WSnS4 (P-3m1), P substituting for S (site 3 of 4), 1 in 24
functional: PET-OMat-S+D3(BJ) (machine-learned potential)
substitution energy: 1.5 eV